the reaction Ir(EtCp)(cod)* → Ir(cod)* + (EtCp)* on Ir(111) precovered with 1.2 (EtCp) per nm², 1.61 nm² cell, cod: 1,5-cyclooctadiene | harmonic transition-state theory on RPBE//rev-vdW-DF2 (remark: the barrier may be too high, as the path starts above the reactants' lowest state; the saddle is mainly another motion than the bond's breaking; may be too fast, as any rise to the separated fragments isn't counted; the reactant is unbound in this method, so this means little) | log10 of the rate constant of the forward reaction in s⁻¹ at 200 °C -3.0 | log10 of the rate constant of the forward reaction in s⁻¹ at 300 °C -0.2 | log10 of the rate constant of the forward reaction in s⁻¹ at 400 °C 1.7
reaction Ru(C2H5)Cp(CO)2* + O* → Ru(C2H5)Cp(CO)* + CO2* on Ru(0001) | harmonic transition-state theory on RPBE//rev-vdW-DF2 (remark: the saddle is only one stage's, and another may be higher; DFT didn't follow the whole path) | log10 of the forward reaction rate per site in s⁻¹ at unit coverages and 200 °C -4.8 | log10 of the forward reaction rate per site in s⁻¹ at unit coverages and 300 °C -1.8 | log10 of the forward reaction rate per site in s⁻¹ at unit coverages and 400 °C 0.4 | log10 of the reverse reaction rate per site in s⁻¹ at unit coverages and 300 °C 4.4
reaction Si2H6* + Br* → SiH3SiH2* + HBr* on Si-terminated ZrSi2(021) (axes c < a < b) | harmonic transition-state theory on RPBE//rev-vdW-DF2 (remark: a pose with a barely broken bond is lower; probably too high; only an estimate, as no saddle converged) | log10 of the forward reaction rate per site in s⁻¹ at unit coverages and 200 °C 6.0 | log10 of the forward reaction rate per site in s⁻¹ at unit coverages and 300 °C 7.4 | log10 of the forward reaction rate per site in s⁻¹ at unit coverages and 400 °C 8.4
loss of a C atom from CCHCHC* to the Rh(111) surface, leaving CHCHC* + C* | harmonic transition-state theory on optB88-vdW//rev-vdW-DF2 (remark: the same calculation in rev-vdW-DF2 missed its lab check on barriers) | log10 of the rate constant of the forward reaction in s⁻¹ at 200 °C -3.1 | log10 of the rate constant of the forward reaction in s⁻¹ at 300 °C -0.3 | log10 of the rate constant of the forward reaction in s⁻¹ at 400 °C 1.7 | log10 of the reverse reaction rate per site in s⁻¹ at unit coverages and 300 °C 4.1
SiCl₂OC(CH₃)(CHC(CH₃)(O))* → SiClOC(CH₃)(CHC(CH₃)(O))* + Cl* on Ni/Si-terminated NiSi(111) | harmonic transition-state theory on optB88-vdW//rev-vdW-DF2 (remark: the same calculation in rev-vdW-DF2 missed its lab check on barriers; the surface itself rearranges) | log10 of the rate constant of the forward reaction in s⁻¹ at 200 °C 5.7 | log10 of the rate constant of the forward reaction in s⁻¹ at 300 °C 6.9 | log10 of the rate constant of the forward reaction in s⁻¹ at 400 °C 7.8 | log10 of the reverse reaction rate per site in s⁻¹ at unit coverages and 300 °C 4.8
Cp–SiI bond cleavage in adsorbed cyclo[CH(SiI)CHCHCHCH] on Si-terminated tetragonal MoSi₂(112) (both fragments adsorbed) | harmonic transition-state theory on RPBE//rev-vdW-DF2 | log10 of the rate constant of the forward reaction in s⁻¹ at 200 °C 3.8 | log10 of the rate constant of the forward reaction in s⁻¹ at 300 °C 5.4 | log10 of the rate constant of the forward reaction in s⁻¹ at 400 °C 6.6
*CH₂CHC(O)CHCHCHC + *O → *CH₂CHC(O)CHCCHC + *OH on Ni(111) | harmonic transition-state theory on optB88-vdW//rev-vdW-DF2 (remark: the same calculation in rev-vdW-DF2 missed its lab check on barriers; close to its periodic image, so may depend on the cell's size) | log10 of the forward reaction rate per site in s⁻¹ at unit coverages and 200 °C -1.7 | log10 of the forward reaction rate per site in s⁻¹ at unit coverages and 300 °C 0.9 | log10 of the forward reaction rate per site in s⁻¹ at unit coverages and 400 °C 2.8
surface reaction Al(CH₃)₂BrCl* → Al(CH₃)₂Cl* + Br* on the Al-terminated γ-TiAl(110) surface | harmonic transition-state theory on optB88-vdW//rev-vdW-DF2 (remark: the same calculation in rev-vdW-DF2 missed its lab check on barriers) | log10 of the rate constant of the forward reaction in s⁻¹ at 200 °C 7.0 | log10 of the rate constant of the forward reaction in s⁻¹ at 300 °C 8.0 | log10 of the rate constant of the forward reaction in s⁻¹ at 400 °C 8.7 | log10 of the reverse reaction rate per site in s⁻¹ at unit coverages and 300 °C 8.7
SiH₃Br* → SiH₂Br* + H* on Si-terminated TiSi(210) (b < c < a) | harmonic transition-state theory on rev-vdW-DF2 (remark: this method missed its lab check on barriers; it probably has a faster way to split) | log10 of the rate constant of the forward reaction in s⁻¹ at 200 °C 11.9 | log10 of the rate constant of the forward reaction in s⁻¹ at 300 °C 12.2 | log10 of the rate constant of the forward reaction in s⁻¹ at 400 °C 12.3 | log10 of the reverse reaction rate per site in s⁻¹ at unit coverages and 300 °C 11.8 | log10 of the reactive sticking probability at 300 °C 0.0
*MoHO₂F + *H → *MoO₂F + *H₂ on Mo(110) | harmonic transition-state theory on RPBE//rev-vdW-DF2 (remark: only an estimate, as no saddle converged) | log10 of the forward reaction rate per site in s⁻¹ at unit coverages and 200 °C -3.7 | log10 of the forward reaction rate per site in s⁻¹ at unit coverages and 300 °C -0.6 | log10 of the forward reaction rate per site in s⁻¹ at unit coverages and 400 °C 1.6 | log10 of the reverse reaction rate per site in s⁻¹ at unit coverages and 300 °C 5.1
reaction acac* → CH3CCHC(CH3)O* + O* on Si-terminated CoSi2(111), acac: acetylacetonate | harmonic transition-state theory on rev-vdW-DF2 (remark: this method missed its lab check on barriers) | log10 of the rate constant of the forward reaction in s⁻¹ at 200 °C 7.2 | log10 of the rate constant of the forward reaction in s⁻¹ at 300 °C 8.0 | log10 of the rate constant of the forward reaction in s⁻¹ at 400 °C 8.4 | log10 of the reverse reaction rate per site in s⁻¹ at unit coverages and 300 °C 8.0
CH₃CCHC(CH₃)O_ads → CH₃CCHCCH₃_ads + O_ads on aluminum-terminated theta-phase CuAl₂(001) | harmonic transition-state theory on RPBE//rev-vdW-DF2 | log10 of the rate constant of the forward reaction in s⁻¹ at 200 °C 10.3 | log10 of the rate constant of the forward reaction in s⁻¹ at 300 °C 10.8 | log10 of the rate constant of the forward reaction in s⁻¹ at 400 °C 11.2 | log10 of the reverse reaction rate per site in s⁻¹ at unit coverages and 300 °C -0.6
*CH₃CN + *O → *CH₂CN + *OH on Co(0001) | harmonic transition-state theory on RPBE//rev-vdW-DF2 | log10 of the forward reaction rate per site in s⁻¹ at unit coverages and 200 °C -0.7 | log10 of the forward reaction rate per site in s⁻¹ at unit coverages and 300 °C 1.7 | log10 of the forward reaction rate per site in s⁻¹ at unit coverages and 400 °C 3.3 | log10 of the reverse reaction rate per site in s⁻¹ at unit coverages and 300 °C 7.9
reaction Al(C2H5)3* → Al(C2H5)2* + C2H5* on Al/Ni-terminated NiAl(110) precovered with 3.0 (Cp) per nm², simulation cell of 1.64 nm² in the surface plane | harmonic transition-state theory on rev-vdW-DF2 (remark: this method missed its lab check on clean surfaces' barriers; may be too fast, as any rise to the separated fragments isn't counted) | log10 of the rate constant of the forward reaction in s⁻¹ at 200 °C -5.1 | log10 of the rate constant of the forward reaction in s⁻¹ at 300 °C -2.4 | log10 of the rate constant of the forward reaction in s⁻¹ at 400 °C -0.5 | decadic logarithm of the reactive sticking coefficient at 300 °C in the absence of blocking by the layer -12.8
SiI₃ transfer from adsorbed cyclo[CH(SiI₃)CHCHCHCH] to the Si-terminated IrSi(011) surface (indexed with b < a < c) to leave adsorbed Cp | harmonic transition-state theory on r2SCAN+rVV10//rev-vdW-DF2 (remark: the same calculation in rev-vdW-DF2 missed its lab check on barriers) | log10 of the rate constant of the forward reaction in s⁻¹ at 200 °C 0.0 | log10 of the rate constant of the forward reaction in s⁻¹ at 300 °C 2.6 | log10 of the rate constant of the forward reaction in s⁻¹ at 400 °C 4.4 | log10 of the reverse reaction rate per site in s⁻¹ at unit coverages and 300 °C -8.6 | log10 of the reactive sticking probability at 300 °C 0.0
the reaction NH3* + Br* → NH2* + HBr* on Si-terminated C49-TiSi2(021) (axes a < c < b) | harmonic transition-state theory on optB88-vdW//rev-vdW-DF2 (remark: the same calculation in rev-vdW-DF2 missed its lab check on barriers) | log10 of the forward reaction rate per site in s⁻¹ at unit coverages and 200 °C 3.1 | log10 of the forward reaction rate per site in s⁻¹ at unit coverages and 300 °C 4.8 | log10 of the forward reaction rate per site in s⁻¹ at unit coverages and 400 °C 6.1 | log10 of the reverse reaction rate per site in s⁻¹ at unit coverages and 300 °C 8.9